DFT results

PET-MAD-S 1.6 (machine-learned potential) run on Ag2CuSn in Pmmn finished: shear modulus (Hill average) = 23.22 GPa, Young's modulus (Hill average) = 64.16 GPa